At the PBE+D3(BJ) level, a neutral S-on-In antisite (next to 1 In and 3 S) in In2SeS (P-6m2) (under +0.8% of biaxial strain in the (0001) plane, 32-atom cell) shows a mean outward relaxation of the nearest neighbours around the defect of 0.029 Å and a maximum change in position of a host atom of 0.635 Å.
At the PBEsol level, a neutral Al vacancy (VAl) (site 2 of 3) in rhombohedral GaAl3O6 (R3, No. 146) (supercell size: 40 atoms) shows a mean outward relaxation of the nearest neighbours around the defect of 0.155 Å and a maximum change in position of a host atom of 0.178 Å.
According to PBEsol, a neutral Si vacancy (VSi) (next to 2 Si, 4 Ti and 3 Zr) in orthorhombic ZrTiSi2 (Pmn2_1, No. 31) (supercell size: 32 atoms) has a mean outward relaxation of the nearest neighbours around the defect of -0.014 Å and a maximum change in position of a host atom of 0.105 Å.
At the PBEsol level, a neutral Mo vacancy (VMo) in monoclinic PbMoO4 (C2/c, No. 15) (supercell size: 24 atoms) shows a mean outward relaxation of the nearest neighbours around the defect of 0.866 Å and a maximum change in position of a host atom of 1.007 Å.
At the PBEsol level, a neutral Ga vacancy (site 3 of 3) in Ga3AlAs4 (P3m1) (32-atom cell) shows a mean outward relaxation of the nearest neighbours around the defect of -0.241 Å and a maximum change in position of a host atom of 0.316 Å.
At the PBEsol level, a neutral N vacancy (VN) (site 2 of 6) in trigonal YScIn2Al2N6 (P3m1, No. 156) (supercell size: 36 atoms) shows a mean outward relaxation of the nearest neighbours around the defect of 0.076 Å and a maximum change in position of a host atom of 0.195 Å.
At the PBE level, a neutral F vacancy (VF) (site 3 of 3) in orthorhombic MgMn3F8 (Immm, No. 71) (supercell size: 24 atoms) shows a mean outward relaxation of the nearest neighbours around the defect of -0.027 Å and a maximum change in position of a host atom of 0.179 Å.
At the PBE+D3(BJ) level, a neutral Se vacancy (VSe) (site 1 of 3) in trigonal Hf2ZrSe6 (P-3m1, No. 164) (supercell size: 36 atoms) shows a mean outward relaxation of the nearest neighbours around the defect of 0.056 Å and a maximum change in position of a host atom of 0.057 Å.
According to r2SCAN, a neutral As vacancy (site 1 of 2) in MgSiAs2O8 (Amm2) (24-atom cell) has a mean outward relaxation of the nearest neighbours around the defect of -0.125 Å and a maximum change in position of a host atom of 0.701 Å.
According to PBE, a neutral Ge vacancy in WGeSi (I4mm) (under -1% of biaxial strain in the (001) plane, 27-atom cell) has a mean outward relaxation of the nearest neighbours around the defect of -0.037 Å and a maximum change in position of a host atom of 0.224 Å.
At the PBE level, a neutral Hf-on-Ti antisite (HfTi) (site 1 of 2) in monoclinic HfZrTi2O8 (Pm, No. 6) (supercell size: 24 atoms) shows a mean outward relaxation of the nearest neighbours around the defect of 0.092 Å and a maximum change in position of a host atom of 0.430 Å.
At the PBE+D3(BJ) level, a neutral Se vacancy (VSe) in trigonal W2S3Se (P3m1, No. 156) (supercell size: 24 atoms) shows a mean outward relaxation of the nearest neighbours around the defect of -0.064 Å and a maximum change in position of a host atom of 0.081 Å.